Simulation summary

According to DFT (PBEsol), neutral Vac_N (5-fold site) in N2 O1 Zr2 (C2/m) (supercell of 30 atoms) has a theoretical largest energy gap near the Fermi level of 0.967 eV and a theoretical gap between the highest occupied and lowest unoccupied levels of 0.000 eV.
According to r2SCAN+SOC, the C2 Sb1 Sc4 Te1 (11-20) surface (P-6m2) (d_slab = 8.6 Å) has a work function Φ of 3.88 eV.